Simulation summary

| Formula | Symmetry | Functional | Maximum plasma frequency [eV] | Ratio of the highest to the intermediate plasma energy ħω_p |
|---|---|---|---|---|
| MoNb₂AsTe₃ | P2₁/m, no. 11 | r2SCAN+rVV10 | 2.26 | 1.3 |
| La₃Ge₃Br₂ | C2/m, no. 12 | r2SCAN+rVV10 | 2.77 | 2.2 |
| BaSi₆ | C2/m, no. 12 | r2SCAN+rVV10 | 1.57 | 1.3 |
| Pd3Se | I-42m | r2SCAN+rVV10 | 2.61 | 1.6 |
| ZrSb | Cmcm, no. 63 | r2SCAN+rVV10 | 2.10 | 1.0 |
| La₆Ge₃I₅ | C2/m, no. 12 | r2SCAN+rVV10 | 2.21 | 1.2 |
| K2Ni3As3 | P-6m2 | r2SCAN+rVV10 | 4.94 | 5.5 |
| Ac₂La₄B₂N₇ | C2/m, no. 12 | r2SCAN+rVV10 | 2.23 | 2.7 |
| Nb₃AsSe₃ | P6₃/m, no. 176 | r2SCAN+rVV10 | 2.45 | 1.7 |
| Sc3ReC4 | Immm | r2SCAN+rVV10 | 3.62 | 1.7 |
| Li2Sr3Ge3 | Cmcm | r2SCAN+rVV10 | 2.91 | 1.2 |
| Ir₃ScB₄ | P6₃/m, no. 176 | r2SCAN+rVV10 | 2.29 | 1.3 |